Computed values

alpha-GeTe (space group R3m), iron at the germanium position, doped with 3.7% iron
functional: HSE06
net spin moment of the cell: 4 μB
largest spin moment on one atom: 3.548 μB

KCdCl₃ (space group Imma), sulfur at the chlorine position (4-fold site), sublattice concentration 1/18
functional: r2SCAN
net spin moment of the cell: 1 μB
largest spin moment on one atom: 0.682 μB

ScMoO₄F (space group C2/m), neutral native fluorine interstitial, calculated in a cell of 28 atoms
functional: mBEEF
net spin moment of the cell: 1 μB
largest spin moment on one atom: 0.235 μB

Ge₂Si (space group P-3m1), neutral germanium-site vacancy (next to 3 Ge and 1 Si), calculated in a cell of 24 atoms
functional: HSE06
remark: doubtful
net spin moment of the cell: 0.500 μB
largest spin moment on one atom: 0.164 μB